| formula | symmetry | case | method | result | lab value |
|---|---|---|---|---|---|
| Ba32Ga12O | P-1 | - | r2SCAN+rVV10 | ρ_calc 4.68 g/cm³; decomposition energy (negative if stable) 24 meV/atom; E_coh per atom 2.84 eV per atom; DOS at EF 0.59 per eV per atom | - |
| Ca4Sb3 | I-43d | - | r2SCAN | ρ_calc 4.11 g/cm³; decomposition energy (negative if stable) 28 meV/atom; E_coh per atom 3.46 eV per atom; DOS at EF 0.75 per eV per atom | - |
| MoSi2-type Au2Al | I4/mmm, no. 139 | - | r2SCAN | ρ_calc 14.22 g/cm³; decomposition energy (negative if stable) 18 meV/atom; E_coh per atom 3.79 eV per atom; DOS at EF 0.22 per eV per atom | - |
| Ni3Pb2Si | P63/mmc | - | r2SCAN | ρ_calc 9.75 g/cm³; E_coh per atom 4.17 eV per atom; DOS at EF 0.632 per eV per atom | - |
| SrPb2NdGaTi3O12 | P1, no. 1 | - | r2SCAN | ρ_calc 6.82 g/cm³; decomposition energy (negative if stable) 23 meV/atom | - |
| SnMoO4F2 | P-1, no. 2 | no spin | r2SCAN+rVV10 | ρ_calc 5.03 g/cm³; E_coh per atom 5.03 eV per atom | - |
| UHfC2 | R-3m, no. 166 | - | r2SCAN | ρ_calc 13.11 g/cm³; decomposition energy (negative if stable) 16 meV/atom; E_coh per atom 7.42 eV per atom; DOS at EF 0.56 per eV per atom | - |
| Rb2C9 | P6/mmm | - | r2SCAN | ρ_calc 3.32 g/cm³; E_coh per atom 6.34 eV per atom; DOS at EF 0.303 per eV per atom | - |
| NaSrInO3 | C2/m, no. 12 | - | r2SCAN | ρ_calc 5.52 g/cm³; decomposition energy (negative if stable) 43 meV/atom; E_coh per atom 4.49 eV per atom | - |
| r-boron nitride | R3m, no. 160 | - | r2SCAN | ρ_calc 2.22 g/cm³; decomposition energy (negative if stable) -1220 meV/atom; E_coh per atom 6.87 eV per atom | density = 2.25 g/cm³ (rhombohedral); BN (phase not stated): cohesive energy = 6.68 eV per atom (heats of formation) |
| NiTi2Te4 | P2/c | - | r2SCAN | ρ_calc 6.74 g/cm³; decomposition energy (negative if stable) 95 meV/atom; E_coh per atom 3.94 eV per atom; DOS at EF 0.43 per eV per atom | - |
| rhombohedral BiAlO3 | - | - | r2SCAN | ρ_calc 8.47 g/cm³; decomposition energy (negative if stable) 53 meV/atom; E_coh per atom 5.14 eV per atom | density = 8.201 g/cm³ (perovskite, from unit-cell volume) |
| KErS2 | R-3m, no. 166 | - | r2SCAN | ρ_calc 4.45 g/cm³; decomposition energy (negative if stable) -122 meV/atom | - |
| Mo8Tc16AlSi7 | Fm-3m, no. 225 | no spin | r2SCAN | ρ_calc 9.49 g/cm³; E_coh per atom 5.98 eV per atom; DOS at EF 0.504 per eV per atom | - |
| Li12Cu10Te11 | C2, no. 5 | - | r2SCAN+rVV10 | ρ_calc 5.69 g/cm³; decomposition energy (negative if stable) 36 meV/atom; E_coh per atom 3.31 eV per atom | - |
| BiSb3Te6 | R3m, no. 160 | - | r2SCAN+D4 | ρ_calc 6.60 g/cm³; decomposition energy (negative if stable) -2 meV/atom | - |